DFT results

La2Y2ScAl3O12 [P-4] by DFT-PBE (remark: doubtful: it includes the strain energy of another functional's geometry) -> E_mix (ref. LaYAl2O6 and LaYSc2O6, both I-42m) 6.855 meV per atom
La2Y2Sc3AlO12 [P-4] by PBE+rVV10L (remark: doubtful: it includes the strain energy of another functional's geometry) -> E_mix (ref. LaYAl2O6 and LaYSc2O6, both I-42m) 9.697 meV per atom